Computed values

compound	case	functional	remark	result
a-SiO2 with an areal fluorine density of 4.1×10¹⁴ cm⁻²	etch step (*O)SiF3 + Cl2(g) → *OCl + SiClF3(g) (Cl2 breaking the last Si-O back bond; once the site has reacted with 2 HF), 1.45 nm² cell, Si site starting with 1.56, 1.57 and 1.57 Å bonds to F and one 1.60 Å bond to O	HSE06-D3(BJ)//r2SCAN+rVV10	r2SCAN+rVV10 missed its lab check on barriers; a lower path may exist; one patch of a glass that a learned potential made; one site of one small amorphous model; the surface is metastable, as it has a lower form	intrinsic activation energy (relative to the adsorbed reactant) 3.30 eV; ΔE_TS (relative to the separated reactants) 3.08 eV; E_TS − E_products(ads) 1.57 eV; overall barrier including desorption (largest rise from any state to a later one) 3.30 eV
bare Ge(111), with adatoms and rest atoms (2×2)	etch step SF4(g) → F (on 1 Ge) + SF3 (on 1 Ge) (SF4 breaking its S-F bond), A_cell = 1.66 nm²	RPBE//r2SCAN+rVV10	not checked against measurements	energy barrier from the adsorbed reactants to the transition state 0.17 eV; ΔE_TS vs. isolated reactants 0.21 eV; backward activation energy E_a,b 1.69 eV; overall E_a (max. rise from any state to a later state) 0.21 eV